DFT results

half-Heusler TbNiSb by HSE06 (remark: 4f levels left out) => computed energy band gap 0.47 eV
Mn2 Pt5 Zn1 (No. 55), (010)-oriented surface by r²SCAN => E_surf 1.98 J/m^2
N18 W1 (No. 147), (11-21)-oriented surface by r²SCAN+rVV10 (remark: perhaps lowered by a distortion) => E_surf 0.14 J/m^2
cubic GaP by r²SCAN+rVV10 (remark: no self-trapped carrier was found) => self-trapped hole (STH) binding energy 0.00 eV
F6 Se1 (No. 148) by optB86b-vdW => net spin moment 0.00 μB/atom
Mg3ZnSe4 (Pmn21) by r²SCAN+rVV10 => mass density 3.75 g/cm^3, E_hull (compound itself excluded from the hull) 25 meV/atom, cohesive energy of the solid 3.53 eV/atom
Sc3AlB4 (Pmmm) by r²SCAN => K0 146 GPa
O28 P8 W1 Zr3 (No. 1) by r²SCAN => computed energy band gap 0.58 eV
Mg4Ir7Ge6 (Im-3m) by r²SCAN => shear modulus 83 GPa, E 216 GPa
Ag1 Cs1 Te2 (No. 12) by r²SCAN => computed energy band gap 0.44 eV
Rh1 Ta8 (No. 148) by r²SCAN => V/N 17.5 Å3/atom
Bi1 H1 Rh3 (No. 221), (110)-oriented surface by r²SCAN => E_surf 1.48 J/m^2
Al5 C3 N1 (No. 194), As interstitial (As_i) by r²SCAN, against HSE06's band edges => donor energy level below the bottom of the conduction band 1.00 eV, acceptor CTL w.r.t. VBM 1.32 eV, energy separation between the deepest defect level and the nearest band edge 1.00 eV
LaZn3Ge (Cmcm), (010) surface by r²SCAN (remark: on the Ge side of (010), N next to La, H to Ge and La) => r²SCAN barrier height Eb for dissociative chemisorption of gaseous NH3 0.12 eV, Ea(NH3* dissociation, r2SCAN) 0.88 eV, r2SCAN saddle-point energy for NH3 dissociation 0.119 eV, final-state energy for NH3 dissociation onto adjacent sites (r2SCAN) -0.96 eV
Mg3 Pd3 Zn2 (No. 160), (11-20)-oriented surface by r²SCAN => E_surf 1.09 J/m^2
Lu7 Ru2 Te2 (No. 44), (011)-oriented surface by r²SCAN => E_surf 0.77 J/m^2
Co3 Fe1 Ni3 (No. 176), (0001)-oriented surface by r²SCAN (remark: on (0001), O next to Co, Fe and Ni, H to Co and Ni) => final-state energy for H2O dissociation onto adjacent sites (r2SCAN) -1.11 eV
Zr2SnN (P63/mmc) by r²SCAN => shear modulus 78 GPa, E 199 GPa
Cu2 Ge1 S2 Se1 (No. 36) by HSE06 => computed minimum direct band gap 1.29 eV, computed band gap with SOC 1.28 eV
C6 Ti5 W1 (No. 12), (10-1)-oriented surface by r²SCAN => E_surf 1.61 J/m^2
Ag1 In3 Mg6 (No. 11), (113)-oriented surface by r²SCAN => E_surf 0.55 J/m^2
Ca1 Mg11 Pd1 (No. 12) by r²SCAN => formation energy from the elements -0.14 eV/atom
O4 Ti1 V2 (No. 12) by r²SCAN+U => V/N 10.6 Å3/atom
Ag2 In1 Te3 (No. 44) by r²SCAN+rVV10 => V/N 32.3 Å3/atom
beta′-NbRu by r²SCAN => mass density 10.19 g/cm^3, E_hull (compound itself excluded from the hull) 94 meV/atom, cohesive energy of the solid 6.58 eV/atom, density of states at the Fermi level 1.14 per eV per atom
Mo1 O3 Sc1 (No. 148) by r²SCAN+U => surface oxygen vacancy formation energy 5.12 eV
ordered Hf0.75Zr0.25C (No. 221) by r²SCAN => mass density 11.08 g/cm^3, E_hull (compound itself excluded from the hull) 4 meV/atom, cohesive energy of the solid 7.97 eV/atom, density of states at the Fermi level 0.12 per eV per atom
RhV2S4 (C2/m) by r²SCAN+rVV10 => formation energy from the elements -1.05 eV/atom
fluorite-type CoSi2 by r²SCAN => formation energy of the most stable exchange antisite pair 2.63 eV
Mg2 Ru1 Sc2 (No. 139) by r²SCAN => K0 65 GPa
Co1 Mn5 (No. 65) by r²SCAN => K0 94 GPa
C2 Er4 O1 (No. 166), (0001)-oriented surface by r²SCAN+D4 => WF 4.12 eV